Simulation summary

Task: estimate the r2SCAN meta-GGA result for Co₂Mn₅ (R3̄m).
Answer: E_f -0.13 eV atom⁻¹

Q: What does r2SCAN+U give for V₃Ca₂O₈ (C2/m) (remark: the magnetic order is undecided)?
A: The magnetic moment per atom is 0.23 μ_B/atom.

Task: estimate the r2SCAN meta-GGA result for TaNiO₄ (Cmmm).
Answer: bulk elastic modulus 195 GPa

Q: What does PBEsol+DMFT at 600 K with a fixed double counting give for Fe₉Ge (C2/m) (double counting: fixed, bands: pbesol, kelvin: 600)?
A: The proportion of states on the magnetic ions at the poorer edge of the DMFT band gap, defined as 0 if the gap is absent or set by a broad band is 0.00 %.

Q: What does r2SCAN meta-GGA give for Nb₂ScO₆ (P2₁/c) (remark: the magnetic order is undecided)?
A: The maximum on-site magnetic moment is 0.22 Bohr magnetons, the μ_0M_s is 0.10 T, the magnitude of the spin polarization at the Fermi level is 68 % and the energy change from FM to the most stable non-FM ordering is 3 meV per magnetic atom.

Q: What does the RPA on the volume (on r2SCAN's orbitals) give for Mg₂Si₅N₈ (Cc)?
A: The V_0 (RPA) is 11.27 Å³ per atom.

Measurements on In2Ge2O7 (C2/m) find a band gap of 4.43 eV.
Task: estimate the HSE06 hybrid DFT result for cubic indium germanate.
Answer: calculated lowest direct bandgap 3.12 eV

Task: estimate the r2SCAN meta-GGA result for Mn₂Sc (Cmcm).
Answer: E_f -0.13 eV atom⁻¹

Q: What does PBEsol+DMFT at 600 K with a fixed double counting, paramagnetic give for Ni₂Tm₄C₅ (Pmm2) (remark: 4f levels left out; 4f moments left out)?
A: The E_g (DMFT, paramagnetic) is 0.0 eV, the mass enhancement m*/m from DFT+DMFT is 1.04, the Sommerfeld coefficient γ per formula unit from DMFT is 6.1 mJ/(mol K²), the largest DMFT instantaneous local moment m_inst along the spin quantisation axis is 1.05 Bohr magnetons and the largest persistent on-site moment along one axis in the paramagnetic DMFT solution is 0.01 Bohr magnetons.

When Nb3B2 (P4/mbm) is measured, the density is 7.906 g/cm³ (X-ray density).
Q: What does r2SCAN meta-GGA give for Nb₃B₂ (P4/mbm)?
A: The mass density is 7.86 g cm⁻³, the energy relative to competing phases is -33 meV/atom, the cohesive energy is 7.03 eV atom⁻¹ and the Fermi-level density of states is 0.27 per eV per atom.

Q: What does HSE06 hybrid DFT give for chalcopyrite-type CuPN₂?
A: The calculated lowest direct bandgap is 3.66 eV.

Q: What does r2SCAN meta-GGA give for V4Al2CN (P-3m1)?
A: The mass density is 5.02 g cm⁻³, the energy relative to competing phases is 24 meV/atom and the Fermi-level density of states is 0.56 per eV per atom.

Task: estimate the r2SCAN meta-GGA result for MoWCd₂O₈ (I4̄).
Answer: shear modulus 27 GPa and Young's modulus 75 GPa

Task: estimate the PBE0 result for V₃GaO₈ (Cm).
Answer: maximum on-site magnetic moment 0.70 Bohr magnetons, μ_0M_s 0.00 T and energy change from FM to the most stable non-FM ordering -19 meV per magnetic atom

Experimentally, AlPO4 (phase not stated) has an optical gap of 8.1 eV.
Task: estimate the evGW0 result for AlPO4 (P21).
Answer: calculated VBM–CBM gap 9.97 eV

Q: What does r2SCAN meta-GGA give for Ba₃Ge₄P₆ (P2₁/m)?
A: The E_f is -0.70 eV atom⁻¹.